Calculations on Ba6P3S (space group P21/c) with HSE06 yield a theoretical band gap of 0.00 eV. Calculations on Rb3CeU2S6 (space group C2/m) with HSE06 yield a theoretical band gap of 0.80 eV. With r2SCAN, we obtain for Y3Pd20Ge6 (space group Fm-3m) a theoretical band gap of 0.00 eV. Calculations on C17H10F4N2 (space group P-1) with HSE06 yield a theoretical band gap of 2.89 eV. Calculations on CeCuInS3 (space group Cmcm) with HSE06 yield a theoretical band gap of 1.02 eV. With r²SCAN+rVV10, we obtain for CsNaAgAs (space group P21/m) a theoretical band gap of 1.09 eV. Calculations on LaMnS3 (space group Pnma) with r2SCAN yield a theoretical band gap of 0.00 eV. Calculations on AgPtF6 (space group P-1) with HSE06 yield a theoretical band gap of 1.73 eV. With r2SCAN, we obtain for Y6Al3S14 (space group P3) a theoretical band gap of 0.00 eV. Calculations on KVO2(SO4)·3H2O (space group P21) with HSE06 yield a theoretical band gap of 4.68 eV. Calculations on KBS3 (space group P21/c) with HSE06 yield a theoretical band gap of 3.41 eV. With HSE06, we obtain for La4SnAs2S (space group P2/m) a theoretical band gap of 0.00 eV.